r²SCAN run on Ba2AgSn in P2_1/m, no. 11 finished: mean Bader effective charge QB of Ba = 1.18 e, mean Bader effective charge QB of Ag = -0.95 e, mean Bader effective charge QB of Sn = -1.41 e
r²SCAN run on P3TeO9 in Cc, no. 9 finished: mean Bader effective charge QB of P = 3.88 e, mean Bader effective charge QB of Te = 2.07 e, mean Bader effective charge QB of O = -1.52 e
r²SCAN+rVV10 run on Ba2Sn2As2P in C2/m, no. 12 finished: mean Bader effective charge QB of Ba = 1.34 e, mean Bader effective charge QB of Sn = 0.50 e, mean Bader effective charge QB of As = -1.16 e, mean Bader effective charge QB of P = -1.36 e
r²SCAN+rVV10 run on FeIn2S4 in I-42m, no. 121 finished: mean Bader effective charge QB of Fe = 1.07 e, mean Bader effective charge QB of In = 1.32 e, mean Bader effective charge QB of S = -0.93 e
r²SCAN run on Sr3TiTa4O15 in Pc, no. 7 finished: mean Bader effective charge QB of Sr = 1.67 e, mean Bader effective charge QB of Ti = 2.34 e, mean Bader effective charge QB of Ta = 3.05 e, mean Bader effective charge QB of O = -1.30 e
r²SCAN run on SrCaAg in Pnma, no. 62 finished: mean Bader effective charge QB of Sr = 1.20 e, mean Bader effective charge QB of Ca = 1.14 e, mean Bader effective charge QB of Ag = -2.35 e
r²SCAN run on Ba2Au3In in Fmmm finished: mean Bader effective charge QB of Ba = 1.32 e, mean Bader effective charge QB of Au = -0.87 e, mean Bader effective charge QB of In = -0.03 e
r²SCAN run on Er5NiPb3 in P6_3/mcm, no. 193 finished: mean Bader effective charge QB of Er = 1.43 e, mean Bader effective charge QB of Ni = -1.59 e, mean Bader effective charge QB of Pb = -1.85 e
r²SCAN+rVV10 run on Ra(OH)At·4H2O in P-1, no. 2 finished: mean Bader effective charge QB of Ra = 1.71 e, mean Bader effective charge QB of O = -1.28 e, mean Bader effective charge QB of H = 0.60 e, mean Bader effective charge QB of At = -0.69 e
r²SCAN run on MoCr5Si2 in P-4m2 finished: mean Bader effective charge QB of Mo = -0.07 e, mean Bader effective charge QB of Cr = 0.36 e, mean Bader effective charge QB of Si = -0.87 e
r²SCAN run on Nb6MnAs2 in P-62m, no. 189 finished: mean Bader effective charge QB of Nb = 0.67 e, mean Bader effective charge QB of Mn = -1.07 e, mean Bader effective charge QB of As = -1.47 e
r²SCAN+rVV10 run on Tl4Pu3ZrS8 in R-3m, no. 166 finished: mean Bader effective charge QB of Tl = 0.60 e, mean Bader effective charge QB of Pu = 1.72 e, mean Bader effective charge QB of Zr = 2.12 e, mean Bader effective charge QB of S = -1.21 e
r²SCAN run on BaAu10In2 in Fmmm finished: mean Bader effective charge QB of Ba = 1.40 e, mean Bader effective charge QB of Au = -0.29 e, mean Bader effective charge QB of In = 0.75 e
r²SCAN run on Ca3Cu2Si4 in C2/m, no. 12 finished: mean Bader effective charge QB of Ca = 1.41 e, mean Bader effective charge QB of Cu = -0.66 e, mean Bader effective charge QB of Si = -0.73 e
r²SCAN run on Ni2Sn2Sb in P2_1/m, no. 11 finished: mean Bader effective charge QB of Ni = -0.34 e, mean Bader effective charge QB of Sn = 0.34 e, mean Bader effective charge QB of Sb = 0.00 e
r²SCAN run on AgBe4SbO7 in P63mc finished: mean Bader effective charge QB of Ag = 0.70 e, mean Bader effective charge QB of Be = 1.76 e, mean Bader effective charge QB of Sb = 3.13 e, mean Bader effective charge QB of O = -1.55 e
r²SCAN+U+rVV10 run on K4MnCl6 in Im-3m finished: mean Bader effective charge QB of K = 0.86 e, mean Bader effective charge QB of Mn = 1.43 e, mean Bader effective charge QB of Cl = -0.81 e
r²SCAN+rVV10 run on Ge2O3 in R-3, no. 148 finished: mean Bader effective charge QB of Ge = 1.96 e, mean Bader effective charge QB of O = -1.31 e
r²SCAN run on Nb3Rh2Pd in P4/mmm, no. 123 finished: mean Bader effective charge QB of Nb = 0.99 e, mean Bader effective charge QB of Rh = -1.02 e, mean Bader effective charge QB of Pd = -0.91 e
r²SCAN run on Ca2AgGa2 in P4/mbm, no. 127 finished: mean Bader effective charge QB of Ca = 1.34 e, mean Bader effective charge QB of Ag = -0.81 e, mean Bader effective charge QB of Ga = -0.93 e
r²SCAN+rVV10 run on NaTl2PS4 in I-42m, no. 121 finished: mean Bader effective charge QB of Na = 0.86 e, mean Bader effective charge QB of Tl = 0.61 e, mean Bader effective charge QB of P = 1.48 e, mean Bader effective charge QB of S = -0.89 e
r²SCAN+U run on CsCaCrF6 in Imma, no. 74 finished: mean Bader effective charge QB of Cs = 0.95 e, mean Bader effective charge QB of Ca = 1.68 e, mean Bader effective charge QB of Cr = 2.07 e, mean Bader effective charge QB of F = -0.78 e
r²SCAN run on W2CoB2 in Immm finished: mean Bader effective charge QB of W = 0.91 e, mean Bader effective charge QB of Co = -0.26 e, mean Bader effective charge QB of B = -0.78 e
r²SCAN run on Ho5S7 in C2/m, no. 12 finished: mean Bader effective charge QB of Ho = 1.92 e, mean Bader effective charge QB of S = -1.37 e
r²SCAN run on Ag14ZnSn in Amm2, no. 38 finished: mean Bader effective charge QB of Ag = -0.04 e, mean Bader effective charge QB of Zn = 0.25 e, mean Bader effective charge QB of Sn = 0.26 e
r²SCAN run on Mn4Au2CN in P-3m1, no. 164 finished: mean Bader effective charge QB of Mn = 1.12 e, mean Bader effective charge QB of Au = -0.68 e, mean Bader effective charge QB of C = -1.49 e, mean Bader effective charge QB of N = -1.62 e
r²SCAN run on Mo4Zn5 in I4/mmm, no. 139 finished: mean Bader effective charge QB of Mo = 0.17 e, mean Bader effective charge QB of Zn = -0.14 e
r²SCAN run on ZrNiAl2 in R-3m, no. 166 finished: mean Bader effective charge QB of Zr = 1.27 e, mean Bader effective charge QB of Ni = -2.47 e, mean Bader effective charge QB of Al = 0.60 e
r²SCAN+rVV10 run on Y3SbSe2 in P-3m1, no. 164 finished: mean Bader effective charge QB of Y = 1.70 e, mean Bader effective charge QB of Sb = -1.80 e, mean Bader effective charge QB of Se = -1.65 e
r²SCAN+rVV10 run on K2CuTaSe4 in Fddd, no. 70 finished: mean Bader effective charge QB of K = 0.84 e, mean Bader effective charge QB of Cu = 0.33 e, mean Bader effective charge QB of Ta = 1.74 e, mean Bader effective charge QB of Se = -0.94 e
r²SCAN+U run on Ce2O3 in Ia-3, no. 206 finished: mean Bader effective charge QB of Ce = 2.09 e, mean Bader effective charge QB of O = -1.39 e
r²SCAN run on Ba3Lu2MoO9 in P-3m1, no. 164 finished: mean Bader effective charge QB of Ba = 1.59 e, mean Bader effective charge QB of Lu = 2.15 e, mean Bader effective charge QB of Mo = 2.87 e, mean Bader effective charge QB of O = -1.33 e